Computed values

* NiFe$_2$H (I4/mmm): r²SCAN formation energy -0.01 eV/atom
* Al$_2$Y$_4$O (I4/mmm): r²SCAN phonon-limited resistivity at 300 K along the best direction in r2SCAN, with any correction for spin-orbit coupling 85.80 μΩ cm